formula  system  method  remark  minimum energy thermochemically required for the reaction at 0 K [eV]
gas-phase ion-pair formation e⁻ + GeCl3(acac) → GeCl2(acac)⁺ + Cl⁻ + e⁻  acac: acetylacetonato  ωB97M-V//ωB97X-D3(BJ)  not checked against measurements  5.79
ion-pair production in the gas phase (e + SnH(CF3) → SnH⁺ + CF3⁻ + e)  -  PBE0-D3(BJ)//ωB97X-D3(BJ)  not checked against measurements  8.08
the gas-phase dissociative ionization e⁻ + WMe6 → WMe5⁺ + CH3 + 2 e⁻  -  B2GP-PLYP-D3(BJ)//ωB97X-D3(BJ)  not checked against measurements  8.01
dissociative electron ionisation of an isolated SiHF3 molecule giving neutral SiHF2, F⁺ and 2 outgoing electrons  -  PBE0-D3(BJ)//ωB97X-D3(BJ)  not checked against measurements  24.15
F⁻ formation via the gas-phase ion-pair process SnF + e → F⁻ + Sn⁺ + e  -  r2SCAN-D4//ωB97X-D3(BJ)  not checked against measurements  8.95
the gas-phase ion-pair formation e⁻ + Ti(SiH3)Cl3 → TiCl3⁻ + SiH3⁺ + e⁻  -  r2SCAN-D4//ωB97X-D3(BJ)  not checked against measurements  8.23
WO(g) + e⁻ → W(g) + O⁻(g)  -  PBE0-D3(BJ)//ωB97X-D3(BJ)  not checked against measurements; includes a large, rough spin-orbit shift; a ground state's spin is unsure  5.44
gas-phase dissociative electron attachment e⁻ + HfCpF3 → HfF3⁻ + Cp  -  PBE0-D3(BJ)//ωB97X-D3(BJ)  not checked against measurements  3.13
the gas-phase ion-pair formation e⁻ + CoOI2 → CoI2⁺ + O⁻ + e⁻  -  ωB97M-V//ωB97X-D3(BJ)  not checked against measurements; a ground state's spin is unsure  9.85
gas-phase DEA channel ZrCl3(OSiH3) + e⁻ → ZrCl3⁻ + SiH3O  -  r2SCAN-D4//ωB97X-D3(BJ)  not checked against measurements; a ground state's spin is unsure  4.25
gas-phase dissociative electron attachment e⁻ + PhSH → C6H5S (SMILES [S]c1ccccc1) + H⁻  parent molecule: benzenethiol  B2GP-PLYP-D3(BJ)//ωB97X-D3(BJ)  not checked against measurements  2.86
the gas-phase dissociative ionization e⁻ + ZnMe(OAc) → Zn(OAc) + CH3⁺ + 2 e⁻  -  PBE0-D3(BJ)//ωB97X-D3(BJ)  not checked against measurements  13.03
gas-phase dissociative ionization e⁻ + Hf(OMe)4(PH3) → Hf(OMe)3(PH3) + OCH3⁺ (rearranged) + 2 e⁻  -  r2SCAN-D4//ωB97X-D3(BJ)  not checked against measurements  12.17
gas-phase dissociative ionization e⁻ + Si(CH2tBu)(OMe)3 → Si(CH2tBu)(OMe)2 + OCH3⁺ (rearranged) + 2 e⁻  -  B2GP-PLYP-D3(BJ)//ωB97X-D3(BJ)  not checked against measurements  12.40
ion-pair production in the gas phase (e + SO2F2 → SOF2⁺ + O⁻ + e)  -  PBE0-D3(BJ)//ωB97X-D3(BJ)  not checked against measurements  14.81
gas-phase dissociative ionization e⁻ + TiCl4(PMe3) → TiCl3(PMe3) + Cl⁺ + 2 e⁻  -  ωB97M-V//ωB97X-D3(BJ)  not checked against measurements  16.00
H atom elimination from MoHF3 upon gas-phase electron capture to leave the MoF3⁻ anion  -  r2SCAN-D4//ωB97X-D3(BJ)  not checked against measurements; a ground state's spin is unsure  1.36
the gas-phase dissociative electron attachment e⁻ + PtO(OH) → PtO⁻ + OH  -  r2SCAN-D4//ωB97X-D3(BJ)  not checked against measurements  1.46
gas-phase dissociative ionization e⁻ + Si(vinyl)F → SiF⁺ + C2H3 + 2 e⁻  -  CCSD(T)//ωB97X-D3(BJ)  not checked against measurements  11.02
the gas-phase dissociative ionization e⁻ + ScF2 → ScF + F⁺ + 2 e⁻  -  PBE0-D3(BJ)//ωB97X-D3(BJ)  not checked against measurements  23.87
the gas-phase dissociative ionization e⁻ + Re(OH)4 → Re(OH)3 + OH⁺ + 2 e⁻  -  B2GP-PLYP-D3(BJ)//ωB97X-D3(BJ)  not checked against measurements  16.34
gas-phase dissociative ionization e⁻ + InMe(PH3) → In(PH3) + CH3⁺ + 2 e⁻  -  ωB97M-V//ωB97X-D3(BJ)  not checked against measurements  12.07
dissociative electron ionisation of an isolated CClI2 molecule giving neutral CI2, Cl⁺ and 2 outgoing electrons  -  ωB97M-V//ωB97X-D3(BJ)  not checked against measurements  16.16
gas-phase dissociative ionization e⁻ + AlMe2Br → AlMe2⁺ + Br + 2 e⁻  -  ωB97M-V//ωB97X-D3(BJ)  not checked against measurements  10.59